Simulation summary

PBEsol on HSE06 geometries run on elemental silicon, substitutional Pt impurity (PtSi), charge -1, spin 1/2, about C1 symmetry, nucleus: Si with 1 Pt at 2.34 Å and 3 Si at 2.34 to 2.38 Å, 2.34 Å from the atom with the most spin (remark: not the lowest state that a search found; the ground state is unsure) finished: local spin population from Voronoi analysis = 0.113 electrons
r²SCAN on HSE06 geometries run on monoclinic hafnium dioxide, H-La pair (H_i–La_Hf), charge -1, spin 1/2, about C1 symmetry, nucleus: Hf with 7 O at 2.07 to 2.27 Å, 3.15 Å from the atom with the most spin (remark: this charge is never the stable one) finished: local spin population from Voronoi analysis = 0.179 electrons
PBEsol on HSE06 geometries run on 4H-carborundum, vacancy-F pair (VSi–FC), 4H polytype, charge +2, spin 3/2, on the hexagonal site of Si and the quasi-cubic site of C, about Cs symmetry, nucleus: Si with 4 C at 1.85 to 1.90 Å, 1.85 Å from the atom with the most spin, mean of 2 alike, the lower in isotropic coupling's size of 2 such (remark: a state with opposed spins is lower; not HSE06's ground state) finished: local spin population from Voronoi analysis = 0.015 electrons
HSE06 run on beta-trisilicon tetranitride (space group P6_3/m, #176), Y dopant on a Si site (YSi), charge -2, spin 1/2, about Cs symmetry, nucleus: Si with 4 N at 1.72 to 1.73 Å, 7.39 Å from the atom with the most spin (remark: this charge is never the stable one) finished: local spin population from Voronoi analysis = 0.003 electrons, s contribution to the site's PAW-sphere spin magnetisation = 0.001 electrons, p contribution to the site's PAW-sphere spin magnetisation = 0.001 electrons
DD-PBE0 on HSE06 geometries run on α-quartz silicon dioxide, O-H pair (O_i–H_i), charge 0, spin 1/2, about C1 symmetry, nucleus: Si with 5 O at 1.63 to 1.95 Å, 1.95 Å from the atom with the most spin finished: local spin population from Voronoi analysis = -0.012 electrons